Calculated properties

rVV10 gives W3ReSe8 [Imm2] a density of states within about 0.4 eV of the Fermi energy of 0.221 states/eV per atom.
SOGGA gives a (100)-oriented Nb4Pt surface [C2/m] (13.2 Å film) (remark: doubtful: it includes the strain energy of another functional's geometry) a γ_surf of 3.5 J/m^2.
HSE06 hybrid DFT predicts that Ca6Sb5P [P31m] has a density of states within about 0.4 eV of the Fermi energy of 0.093 states/eV per atom.
HSE06 hybrid DFT gives a (0001)-oriented Fe3Ir surface [R-3m] (4.3 Å film) a density of states within about 0.2 eV of the Fermi energy of 0.244 states/eV per atom, a spin polarisation near the Fermi level of -30.01 % and a largest local spin magnetic moment μ_spin of 3.292 Bohr magnetons.
PET-OMAD-S (machine-learned potential) gives the neutral copper interstitial (Cu_i) in Ge3Si [Cmcm] (32-atom cell, Ge-rich) an E_f of 1.5 eV.
PBEsol+DMFT predicts that a (110)-oriented Sc2IrCo surface [Fm-3m] (6.7 Å film) has a maximum PM-phase persistent d-shell moment of 0.633 Bohr magnetons, a max. d-shell μ_inst of 1.501 Bohr magnetons and a m*/m_band of 1.649.
r2SCAN+rVV10 predicts that Ti2ZrMoSe6S2 [C2] has a density of states within about 0.4 eV of the Fermi energy of 0.307 states/eV per atom, a spin polarisation near the Fermi level of 57.49 %, a largest local spin magnetic moment μ_spin of 1.491 Bohr magnetons and a mixing enthalpy with respect to C2/m Ti2ZrMoSe8 and C2/m Ti2ZrMoS8 of 1.418 meV per atom.
HSEsol gives Ga substituting for Si in YAuSi [P63/mmc] (1 in 8) a density of states within about 0.4 eV of the Fermi energy of 0.303 states/eV per atom.
HSE06 hybrid DFT gives Sc substituting for Ca (site 3 of 3) in Ca5Ga2N4 [P21/c] (1 in 20) a largest local spin magnetic moment μ_spin of 0.038 Bohr magnetons.
r2SCAN meta-GGA predicts that a substitutional bismuth impurity at the niobium site (Bi_Nb) in C15 NbCo2 [Fd-3m] (1 in 8) has a lattice parameter along the a axis of 6.713 Å, a mean distance between the dopant and its 16 nearest neighbours of 2.881 Å and a change in average atomic volume of 1.729 %.
DFT (PBEsol) predicts that a (11-20)-oriented Al4P3As surface [P3m1] (5.8 Å film) has an EA of 4.6 eV.
HSE06 hybrid DFT gives a neutral Ir interstitial in La7Ir3 [P63mc] (40-atom cell, Ir-rich) (remark: doubtful: it includes the strain energy of another functional's geometry) an E_f of -0.6 eV.